Simulation summary

According to DFT (PBEsol), chromium at the coincidence-lattice interface between the (001) faces of Mo and TiN (one solute atom per 0.79 nm², matched at 8:9 surface cells, rotated by 45°, TiN strained by -0.7% and -0.7%) (remark: not checked against measurements; an idealized interface, with no sites tried inside the TiN) has a lowest segregation energy, referenced to a substitutional site in bulk Mo (negative values favour segregation) of -0.80 eV.
At the DFT (r2SCAN) level, bcc Mo symmetric tilt Σ9 (221)/[1-10] GB with Cr solute (substituting on the most open Mo site, one solute atom per 0.89 nm²) (remark: this method missed its lab check) shows a segregation energy ΔE_seg from a bulk Mo substitutional site (negative if bound) of -0.12 eV.